DFT results

Q: What does TASK on r²SCAN+rVV10 geometries give for 2H-MoSe2 (P63/mmc) with Mn on 4.17% of the Mo sites (6.7×10²⁰ cm⁻³) (bulk layered crystal, periodic array of neutral dopants, at the undoped r2SCAN+rVV10 lattice, site symmetry mm2, no spin-orbit coupling) (remark: not checked against measurements; another form is close in energy, and other methods may prefer it; the valence band edge is ill-defined)?
A: The shift on doping of the lowest level into which the valence band edge splits (majority spin) is -0.194 eV, the spectral weight of the lowest level into which the valence band edge splits (majority spin) is 59 %, the shift on doping of the second-lowest level into which the valence band edge splits (majority spin) is 0.200 eV, the spectral weight of the second-lowest level into which the valence band edge splits (majority spin) is 25 %, the shift on doping of the third-lowest level into which the valence band edge splits (majority spin) is 0.592 eV and the spectral weight of the third-lowest level into which the valence band edge splits (majority spin) is 12 %.

Q: What does DFT-r2SCAN give for GaAs (F-43m) with F on 3.12% of the As sites (6.9×10²⁰ cm⁻³) (periodic array of neutral dopants, at the undoped r2SCAN lattice, site symmetry mm2, no spin-orbit coupling) (remark: not checked against measurements)?
A: The shift on doping of the lowest level into which the valence band edge splits is -0.136 eV, the spectral weight of the lowest level into which the valence band edge splits is 56 %, the shift on doping of the second-lowest level into which the valence band edge splits is -0.012 eV and the spectral weight of the second-lowest level into which the valence band edge splits is 30 %.

Q: What does HSE06 on r²SCAN geometries give for 4H-SiC (P63mc) with S on 2.78% of the Si sites (1.3×10²¹ cm⁻³) (periodic array of neutral dopants, site beside 4 C (hexagonal), at the undoped r2SCAN lattice, site symmetry m, no spin-orbit coupling) (remark: not checked against measurements; another form is close in energy, and other methods may prefer it)?
A: The shift on doping of the lowest level into which the valence band edge splits is -0.425 eV, the spectral weight of the lowest level into which the valence band edge splits is 9 %, the shift on doping of the second-lowest level into which the valence band edge splits is -0.040 eV, the spectral weight of the second-lowest level into which the valence band edge splits is 48 %, the shift on doping of the third-lowest level into which the valence band edge splits is 0.163 eV and the spectral weight of the third-lowest level into which the valence band edge splits is 32 %.

Task: estimate the DFT-r2SCAN result for InAlP2:C (P-4m2, [C] = 6.8×10²⁰ cm⁻³, 6.25% of In sites) (ordered alloy, periodic array of neutral dopants, at the undoped r2SCAN lattice, site symmetry m, no spin-orbit coupling) (remark: not checked against measurements; another form is close in energy, and other methods may prefer it).
Answer: shift on doping of the lowest level into which the valence band edge splits (majority spin) -0.029 eV, spectral weight of the lowest level into which the valence band edge splits (majority spin) 44 %, shift on doping of the second-lowest level into which the valence band edge splits (majority spin) 0.082 eV, spectral weight of the second-lowest level into which the valence band edge splits (majority spin) 28 %, shift on doping of the third-lowest level into which the valence band edge splits (majority spin) 0.411 eV and spectral weight of the third-lowest level into which the valence band edge splits (majority spin) 11 %